Computed values

## amorphous InGaZnO4, O atom (bonded to 2 In, 1 Ga and 1 Zn; 2.88 Å from the defect) at an O vacancy (charge 0; the missing O was bonded to 3 In and 1 Ga; nearest metals Ga at 1.8 Å, In at 2.0 Å, In at 2.3 Å, In at 2.6 Å and Ga at 3.6 Å)
LAK on r2SCAN geometries results
remark: such values missed their lab check; a learned potential made the glass; it may ionize in a larger cell
quadrupole coupling C_Q of ¹⁷O: 4.15 MHz